DFT results

compound & space group & case & method & typical distance from Ru to the nearest Ru [Å] & typical distance from Ru to the nearest Mo [Å] & typical distance from Mo to the nearest Mo [Å] \\
\hline
Mo & Im-3m & randomly placed Ru atoms on Mo sites, 6.0 per 100 lattice sites & GGA-PBEsol & 3.13 & 2.67 & 2.68 \\